Calculated properties

According to ωB97X-D3(BJ), gaseous SiCl2(C2H4) (name: dichloro(ethylene)silicon) has a zero-point vibrational energy of 1.571 eV. At the ωB97X-D3(BJ) level, gaseous CH2FCH2⁻ (singlet, in loosely held pieces, anion of: 2-fluoroethyl radical) shows a zero-point vibrational energy of 1.401 eV, a harmonic wavenumber of the lowest-frequency vibration of 113 1/cm and a highest harmonic frequency of 3190 1/cm. According to ωB97X-D3(BJ), gaseous Cu(nacnac)(NH3) (name: ammine(N,N'-dimethyl-2,4-pentanediiminato)copper) has a zero-point vibrational energy of 6.311 eV. According to ωB97X-D3(BJ), gaseous GaMe(NCO)⁺ (singlet, cation of: (isocyanato)(methyl)gallium) has a zero-point vibrational energy of 1.359 eV and a highest harmonic frequency of 3186 1/cm.